First-principles data

Formula & Space group & System & Functional & Remark & Result \\
\hline
Sc$_4$AlGaN$_6$ & C2 & - & GGA-PBE & - & static dielectric constant ε$_0$ 51.0 \\
beta-gallium(II) sulfide & - & started as P63/mmc & optB88-vdW & - & energy relative to the P-6m2 phase 2.25 meV per atom \\
ordered In$_{0.5}$Sc$_{0.5}$As$_2$N$_3$ & P3m1 & - & MACE-MPA-0 (machine-learned potential) & - & mean atomic volume 15.7 Å^3/atom \\
ordered HfSe$_{1.5}$Te$_{0.5}$ & - & ultrathin sheet & GGA-PBEsol & - & calculated bandgap 0.00 eV \\
corundum-type titanium sesquioxide & R-3c & +1% uniaxial strain along [11-20] & revPBE & doubtful & near-Fermi-level density of states (DOS, window half-width ≈ 0.2 eV) 0.402 states/eV per atom \\
ordered Na$_{0.5}$Li$_{0.5}$NbO$_3$ & R3 & +3.6% biaxial strain in the (0001) plane, other dimensions held & PET-MAD-S 1.6 (machine-learned potential) & - & ΔE vs. the undeformed cell 18.98 meV per atom; mean in-plane stress (negative in compression) 6.622 GPa \\
WP2 & Cmc21 & - & GGA-PBEsol & doubtful: it includes the strain energy of another functional's geometry & E$_f$ -0.48 eV per atom \\
In$_2$GaAs$_3$ & I-4m2 & +2.4% biaxial strain in the (001) plane & PBE+D3(BJ) & - & ΔE vs. the undeformed cell 6.797 meV per atom; mean in-plane stress (negative in compression) 1.743 GPa \\
FeRhPtAl & Pmmm & at 1.5 GPa & r2SCAN+rVV10 & - & magnetization M 0.98 μB per atom \\
güggenite (MgCu$_2$O$_3$) & - & -3% biaxial strain in the (001) plane & CHGNet 0.3.0 (machine-learned potential) & - & ΔE vs. the undeformed cell 10.39 meV per atom; mean in-plane stress (negative in compression) -5.540 GPa \\
In2AlSbAs2 & Imm2 & - & GGA-PBEsol & - & mean atomic volume 28.4 Å^3/atom \\
PtIrSi & F-43m & - & PET-OMat-S (machine-learned potential) & - & bulk modulus B 224 GPa \\